Calculated properties

With DFT (r2SCAN), we obtain for Si3Ge:Pb (P-4m2, [Pb] = 7.5×10²⁰ cm⁻³, 6.25% of Ge sites) (ordered alloy, periodic array of neutral dopants, at the undoped r2SCAN lattice, no spin-orbit coupling) (remark: not checked against measurements) a separation above the conduction band edge of the valley at 0.33 of the way from Γ to Z, undoped host of 0.189 eV and a change on doping in the energy of the conduction valley at 0.33 of the way from Γ to Z relative to the band edge of 0.042 eV.